Simulation summary

1. NV⁻ in 3C-SiC with side Sn and back Ge at (+0.9, +2, −1.6)% strain: r2SCAN hyperfine tensor ¹³C anisotropic hyperfine parameter b (C1 site) 20.4 MHz